Within r2SCAN, rhombohedral BaIn2As2O7 (R32) is found to have a mean Bader charge on barium atoms of 1.71 e, a mean Bader charge on indium atoms of 1.90 e, a mean Bader charge on arsenic atoms of 1.73 e and a mean Bader charge on oxygen atoms of -1.28 e.
cubic Eu3Sb5O12 (I-43m) was studied in r2SCAN, where its mean Bader charge on europium atoms equals 2.13 e, its mean Bader charge on antimony atoms equals 1.90 e and its mean Bader charge on oxygen atoms equals -1.33 e.
Within r2SCAN+rVV10, tetragonal SrNiBi2 (P4/nmm) is found to have a mean Bader charge on strontium atoms of 1.36 e, a mean Bader charge on nickel atoms of -0.29 e and a mean Bader charge on bismuth atoms of -0.54 e.
Within r2SCAN, orthorhombic CuSeF (Pmn21) is found to have a mean Bader charge on copper atoms of 0.90 e, a mean Bader charge on selenium atoms of -0.15 e and a mean Bader charge on fluorine atoms of -0.75 e.
Within r2SCAN+U, triclinic Li8Mn2Pa2O11 (P1) is found to have a mean Bader charge on lithium atoms of 0.89 e, a mean Bader charge on manganese atoms of 1.49 e, a mean Bader charge on protactinium atoms of 2.85 e and a mean Bader charge on oxygen atoms of -1.44 e.
hexagonal HgS (P63/m) was studied in r2SCAN+rVV10, where its mean Bader charge on mercury atoms equals 0.58 e and its mean Bader charge on sulfur atoms equals -0.58 e.
tetragonal Y2VPt9 (P4/mmm) was studied in r2SCAN, where its mean Bader charge on yttrium atoms equals 1.80 e, its mean Bader charge on vanadium atoms equals 1.44 e and its mean Bader charge on platinum atoms equals -0.56 e.
Within r2SCAN+rVV10, monoclinic LiSH·H2O (C2/m) is found to have a mean Bader charge on lithium atoms of 0.90 e, a mean Bader charge on oxygen atoms of -1.32 e, a mean Bader charge on hydrogen atoms of 0.39 e and a mean Bader charge on sulfur atoms of -0.74 e.
monoclinic Y6AsTe3Se2 (C2/m) was studied in r2SCAN+rVV10, where its mean Bader charge on yttrium atoms equals 1.67 e, its mean Bader charge on arsenic atoms equals -2.18 e, its mean Bader charge on tellurium atoms equals -1.47 e and its mean Bader charge on selenium atoms equals -1.72 e.
Within r2SCAN, TiNb14Al (P4/mmm) is found to have a mean Bader charge on titanium atoms of 0.94 e, a mean Bader charge on niobium atoms of -0.04 e and a mean Bader charge on aluminum atoms of -0.32 e.
orthorhombic Sm(OH)2Cl (Pnma) was studied in r2SCAN, where its mean Bader charge on samarium atoms equals 2.26 e, its mean Bader charge on oxygen atoms equals -1.33 e, its mean Bader charge on hydrogen atoms equals 0.58 e and its mean Bader charge on chlorine atoms equals -0.78 e.
Within r2SCAN+rVV10, tetragonal Ba2PuS6 (P42/nmc) is found to have a mean Bader charge on barium atoms of 1.50 e, a mean Bader charge on plutonium atoms of 1.94 e and a mean Bader charge on sulfur atoms of -0.82 e.
orthorhombic RbCuCl3 (Pbcn) was studied in r2SCAN+U+rVV10, where its mean Bader charge on rubidium atoms equals 0.88 e, its mean Bader charge on copper atoms equals 1.01 e and its mean Bader charge on chlorine atoms equals -0.63 e.
tetragonal Tl2InGaTe4 (I-42m) was studied in r2SCAN+rVV10, where its mean Bader charge on thallium atoms equals 0.49 e, its mean Bader charge on indium atoms equals 0.82 e, its mean Bader charge on gallium atoms equals 0.70 e and its mean Bader charge on tellurium atoms equals -0.63 e.
Ca2NiSn2 (C2/m) was studied in r2SCAN, where its mean Bader charge on calcium atoms equals 1.36 e, its mean Bader charge on nickel atoms equals -0.73 e and its mean Bader charge on tin atoms equals -0.99 e.
Within r2SCAN, rhombohedral Ti2CuAl3 (R-3m) is found to have a mean Bader charge on titanium atoms of 1.03 e, a mean Bader charge on copper atoms of -2.34 e and a mean Bader charge on aluminum atoms of 0.09 e.
orthorhombic Rb2NaVSe4 (Fddd) was studied in r2SCAN+rVV10, where its mean Bader charge on rubidium atoms equals 0.82 e, its mean Bader charge on sodium atoms equals 0.84 e, its mean Bader charge on vanadium atoms equals 1.43 e and its mean Bader charge on selenium atoms equals -0.98 e.
Within r2SCAN, cubic ZrCuAuIn (F-43m) is found to have a mean Bader charge on zirconium atoms of 1.61 e, a mean Bader charge on copper atoms of -0.53 e, a mean Bader charge on gold atoms of -1.35 e and a mean Bader charge on indium atoms of 0.27 e.
orthorhombic ZrPdZn (Immm) was studied in r2SCAN, where its mean Bader charge on zirconium atoms equals 1.30 e, its mean Bader charge on palladium atoms equals -1.08 e and its mean Bader charge on zinc atoms equals -0.23 e.
Na2ZnSbH (P21/m) was studied in r2SCAN, where its mean Bader charge on sodium atoms equals 0.83 e, its mean Bader charge on zinc atoms equals 0.22 e, its mean Bader charge on antimony atoms equals -1.31 e and its mean Bader charge on hydrogen atoms equals -0.58 e.
triclinic AgBi2F12 (P-1) was studied in r2SCAN+rVV10, where its mean Bader charge on silver atoms equals 1.38 e, its mean Bader charge on bismuth atoms equals 2.99 e and its mean Bader charge on fluorine atoms equals -0.61 e.
Within r2SCAN, monoclinic Pd4Ag2Au3 (C2/m) is found to have a mean Bader charge on palladium atoms of 0.01 e, a mean Bader charge on silver atoms of 0.22 e and a mean Bader charge on gold atoms of -0.16 e.
Within r2SCAN+rVV10, monoclinic CsScP2Se3S4 (C2) is found to have a mean Bader charge on cesium atoms of 0.85 e, a mean Bader charge on scandium atoms of 1.84 e, a mean Bader charge on phosphorus atoms of 1.15 e, a mean Bader charge on selenium atoms of -0.47 e and a mean Bader charge on sulfur atoms of -0.89 e.
Within r2SCAN+rVV10, orthorhombic Ba2SbCl (Pnma) is found to have a mean Bader charge on barium atoms of 1.37 e, a mean Bader charge on antimony atoms of -1.89 e and a mean Bader charge on chlorine atoms of -0.86 e.